First-principles data

r²SCAN+rVV10 gives CHF3 adsorbed on amorphous Si3N4 with 4.3 NH2 and 4.3 NH per nm² (coverage 0.86 per nm², intact) (remark: one small patch, and a learned potential made the glass; the surface is metastable, as it has a lower form) a smallest interatomic distance between non-bonded adsorbate F and surface H atoms of 2.21 Å, a largest change in C–F bond distance upon adsorption of 0.019 Å and a largest change in C–H bond distance upon adsorption of -0.005 Å.